First-principles data

The band of the Mo-Cl stretch of Cl bonded to Mo (one mode per cell) at the reacting site after the step O-MoCl4* + H2O + H2O → O-MoCl3(OH)* + HCl + H2O (earlier: MoCl5 binds at O-H and loses Cl as HCl) on (101)-oriented alpha-cristobalite SiO2 with 4.9 Q3 Si-OH surface sites per nm² (cell area 1.6 nm²) was studied in DFT-PBEsol (remark: the product may have lower forms), where its mean length of the bonds involved in the stretch equals 2.250 Å.

HfN [Fm-3m] (in shear on (001) along [110], other stresses relaxed) was studied in DFT (r2SCAN), where its true shear stress τ at γ = 21% equals 27.4 GPa, its true shear stress τ at γ = 24.5% equals 29.8 GPa, its true shear stress τ at γ = 28% equals 30.8 GPa and its true shear stress τ at γ = 31.5% equals 30.1 GPa.

Hg on Hf's site in monoclinic HfO2 [P21/c] (net spin 1 μB at charge -3 and 0 μB at charge -4, in a metastable form at charge -3) was studied in DFT (r2SCAN) (remark: one charge is never the lowest (negative U); it has rearranged away from the named sites; the host also self-traps holes; such energies were too low in their lab check), where its vertical emission energy for radiative capture of a hole by the defect in charge state -4 equals 1.82 eV and its vertical optical ionization energy, hole to the valence band, initial charge state -3 equals 4.49 eV.

polar orthorhombic (Pca21) ZrO2 with Sr on 9.38% of the cation sites and compensating vacancies on 4.69% of the O sites (stress-free, one quasi-random Zr29Sr3O61 cell, single domain, axis 1 the long one and 3 along the polarization as counted from fluorite) was studied in hybrid DFT (HSE06) (remark: not checked against measurements; the polar phase is strongly distorted), where its piezoelectric modulus d33 equals -2.3 pm/V, its piezoelectric modulus d31 equals -0.3 pm/V, its piezoelectric modulus d32 equals -2.8 pm/V, its piezoelectric modulus d15 equals 1.6 pm/V, its piezoelectric modulus d24 equals 9.4 pm/V and its clamped-film piezoelectric coefficient d33,f along c equals -3.30 pm/V.

Within HSE06 on r2SCAN geometries, an In atom (bonded to 5 O at 2.05 to 2.22 Å) in amorphous InGaZnO4 (cooled at 270 K/ps) (defect-free, quenched sample 1) (remark: such values missed their lab check, which had only other elements; a learned potential made the glass) is found to have a C_Q (e²qQ/h) of ¹¹⁵In of -222 MHz.

A Ga atom (neighbours O at 1.83, 1.85, 1.87 and 1.89 Å; nearest metal Ga at 3.07 Å; 4.64 Å from the defect) at an O vacancy (charge +1; the missing O was bonded to 3 Ga; nearest metals Ga at 1.8 Å, Ga at 1.9 Å, Ga at 2.5 Å, Zn at 3.1 Å and Ga at 3.4 Å) in a-GaZnO (Ga:Zn = 5:1) was studied in DFT (r2SCAN) (remark: a learned potential made the glass; this form is never the stable one in HSE06), where its s-projected atomic spin population (PAW sphere) equals 0.003 electrons, its p-orbital spin population in the atom's PAW sphere equals 0.004 electrons and its spin-up minus spin-down d occupation in the atom's PAW sphere equals 0.001 electrons.

Within hybrid DFT (HSE06), oxygen vacancy (V_O) close to the interface between amorphous SiO2 and amorphous InGaZnO4 (a-SiO2 side, 1.6 Å from interface 1, local coordination 2 Si + 1 Zn) (remark: one site in one model; one charge is only metastable; this method missed its lab check; includes rebonding) is found to have a 1D configuration coordinate offset ΔQ, charge states +2/0 of 28.3 amu^½ Å.

Within r2SCAN+rVV10, H2O2 adsorbed on bare MgO(100) (coverage 0.71 per nm², intact) is found to have an E_ad (negative values indicate attraction to the surface) of -1.07 eV.